First-principles data

Within PBEsol on HSE06 geometries, a pair made of an As atom occupying a Si lattice site and a Ge atom occupying a Si lattice site in α-quartz SiO2 (charge 0, spin 1/2, about C1 symmetry, nucleus: As with 4 O at 1.73 to 1.86 Å, part of the defect and with the most spin) (remark: this charge is never the stable one; the isotropic part lacks core polarization; in a test radical the isotropic part was over 25% off the all-electron value) is found to have an A_iso(⁷⁵As) of 3742 MHz and a b(⁷⁵As) (anisotropic hf term, A∥ = a + 2b) of 61.6 MHz.
Within PBEsol on HSE06 geometries, As on O's site in β-Ga2O3 [C2/m] (charge +2, spin 1/2, on the O site with 3 Ga at a mean 1.91 Å, about C1 symmetry, nucleus: As with 1 O at 1.83 Å and 2 Ga at 2.31 to 2.48 Å, part of the defect and with the most spin) (remark: this charge is never the stable one; the isotropic part lacks core polarization; in a test radical the isotropic part was over 25% off the all-electron value) is found to have an A_iso(⁷⁵As) of 45.7 MHz and a b(⁷⁵As) (anisotropic hf term, A∥ = a + 2b) of 212 MHz.
Within DD-PBE0 on HSE06 geometries, a pair made of a N atom occupying an As lattice site and a Ga vacancy in zinc-blende GaAs [#216] (charge -2, spin 1/2, about C1 symmetry, nucleus: As with 4 Ga at 2.45 to 2.50 Å, 7.71 Å from the atom with the most spin) (remark: the isotropic part lacks core polarization) is found to have an A_iso(⁷⁵As) of 15.3 MHz and a b(⁷⁵As) (anisotropic hf term, A∥ = a + 2b) of 14.1 MHz.
A pair made of a substitutional As dopant and a F interstitial in diamond cubic Si [#227] (charge +1, spin 1/2, about Cs symmetry, nucleus: As with 4 Si at 2.39 to 2.42 Å, part of the defect, 2.4 Å from the atom with the most spin) was studied in hybrid DFT (HSE06) (remark: this charge is never the stable one; probably depends on the cell's size; the isotropic part lacks core polarization; in a test radical the isotropic part was over 25% off the all-electron value), where its A_iso(⁷⁵As) equals 483 MHz and its b(⁷⁵As) (anisotropic hf term, A∥ = a + 2b) equals 8.15 MHz.
A pair made of an As atom occupying a N lattice site and a N vacancy in wurtzite GaN [#186] (charge 0, spin 1/2, about Cs symmetry, nucleus: As with 4 Ga at 2.27 to 2.31 Å, part of the defect, 3.56 Å from the atom with the most spin) was studied in hybrid DFT (HSE06) (remark: the isotropic part lacks core polarization; in a test radical the isotropic part was over 25% off the all-electron value), where its A_iso(⁷⁵As) equals -21.1 MHz and its b(⁷⁵As) (anisotropic hf term, A∥ = a + 2b) equals -1.61 MHz.
Within DD-PBE0 on HSE06 geometries, As on Al's site in wurtzite AlN [P63mc] (charge -1, spin 1/2, about Cs symmetry, nucleus: As with 2 N at 1.95 Å, part of the defect and with the most spin) (remark: this charge is never the stable one; the isotropic part lacks core polarization) is found to have an A_iso(⁷⁵As) of 133 MHz and a b(⁷⁵As) (anisotropic hf term, A∥ = a + 2b) of 201 MHz.
An As atom occupying an O lattice site in α-Al2O3 (charge 0, spin 1/2, about C2 symmetry, nucleus: As with 4 Al at 2.15 to 2.28 Å, part of the defect and with the most spin) was studied in PBEsol on HSE06 geometries (remark: the isotropic part lacks core polarization; in a test radical the isotropic part was over 25% off the all-electron value), where its A_iso(⁷⁵As) equals 5.93 MHz and its b(⁷⁵As) (anisotropic hf term, A∥ = a + 2b) equals 246 MHz.